Rb2RuClBr5 (I4mm)
functional: DFT (PBEsol)
remark: without LO-TO splitting
highest zone-center phonon frequency: 305 cm-1

Cd1 Nb1 Ni2 (P4/mmm)
functional: DFT (PBEsol)
remark: without LO-TO splitting
highest zone-center phonon frequency: 250 cm-1

Cd2 Ge1 Sb4 Si1 (I4̄), under 3 GPa
functional: r2SCAN meta-GGA
remark: without LO-TO splitting
highest zone-center phonon frequency: 348 cm-1

ordered Sn₀.₅Ge₀.₅ (P3m1), +0.75% (112̄0) biaxial strain
functional: GFN1-xTB (tight binding)
remark: without LO-TO splitting
highest zone-center phonon frequency: 261 cm-1

double perovskite Ba2ScNbO6 (Fm-3m), at 4 GPa
functional: r2SCAN meta-GGA
remark: without LO-TO splitting
highest zone-center phonon frequency: 821 cm-1

Bi1 Sb1 Se5 Sn2 (Cm)
functional: DFT (PBEsol)
remark: without LO-TO splitting
highest zone-center phonon frequency: 160 cm-1

Ag2 Cu1 (P4/nmm)
functional: PET-MAD-S 1.6 (machine-learned potential)
remark: without LO-TO splitting
highest zone-center phonon frequency: 206 cm-1

As1 Ba2 Rb2 Sb1 (P4mm)
functional: DFT (PBEsol)
remark: without LO-TO splitting
highest zone-center phonon frequency: 119 cm-1

Ag1 Al2 Cu1 (R3m)
functional: DFT (PBEsol)
remark: without LO-TO splitting
highest zone-center phonon frequency: 296 cm-1

C1 Ca1 In1 Y2 (P4/mmm)
functional: DFT (PBEsol)
remark: without LO-TO splitting
highest zone-center phonon frequency: 341 cm-1

NaNbS3 (R-3)
functional: r2SCAN meta-GGA
remark: without LO-TO splitting
highest zone-center phonon frequency: 414 cm-1

emplectite (CuBiS₂)
functional: r2SCAN meta-GGA
remark: without LO-TO splitting
highest zone-center phonon frequency: 321 cm-1

As1 Cu1 Sn1 Te1 (R3m)
functional: DFT-LDA
remark: without LO-TO splitting
highest zone-center phonon frequency: 232 cm-1

Ba1 Bi2 Te4 (R3̄m)
functional: DFT-LDA
remark: without LO-TO splitting
highest zone-center phonon frequency: 146 cm-1

Bi1 Rb1 Se2 (R3̄m)
functional: DFT (PBEsol)
remark: without LO-TO splitting
highest zone-center phonon frequency: 159 cm-1

Cu1 Fr1 S1 (Cmcm)
functional: PET-MAD-S 1.6+D3(BJ) (machine-learned potential)
remark: without LO-TO splitting
highest zone-center phonon frequency: 416 cm-1

Hf1 N2 Sc2 (Immm)
functional: MACE-MPA-0 (machine-learned potential)
remark: without LO-TO splitting
highest zone-center phonon frequency: 514 cm-1

In2 Ti1 Zn1 (P4/mmm), lattice fixed to that of ScZnIn₂
functional: WC
remark: doubtful: differences from other cells or methods may come from unequal k-meshes, smearings or other settings; without LO-TO splitting
highest zone-center phonon frequency: 204 cm-1

CsKAg2O4 (C2), -1% biaxial strain in the (001) plane
functional: DFT (PBEsol)
remark: without LO-TO splitting
highest zone-center phonon frequency: 589 cm-1

Pb2 S2 Se4 Te1 (C2)
functional: rVV10
remark: without LO-TO splitting
highest zone-center phonon frequency: 251 cm-1

Ca1 Ni2 P2 (I4/mmm)
functional: PET-OMAD-S (machine-learned potential)
remark: without LO-TO splitting
highest zone-center phonon frequency: 372 cm-1

Cu1 Ga1 Se2 (Pm), under 0.5 GPa
functional: DFT-LDA
remark: without LO-TO splitting
highest zone-center phonon frequency: 267 cm-1
measured: Cu1 Ga1 Se2 (chalcopyrite, I-42d) at ambient pressure: highest zone-centre phonon 273 cm⁻¹ (single crystal, E mode, Raman)

ordered Hg₀.₂Zn₀.₈Te (R3m)
functional: HSE06 hybrid DFT
remark: without LO-TO splitting
highest zone-center phonon frequency: 195 cm-1

Br4 Rb2 Zn1 (I4/mmm)
functional: DFT-LDA
remark: without LO-TO splitting
highest zone-center phonon frequency: 161 cm-1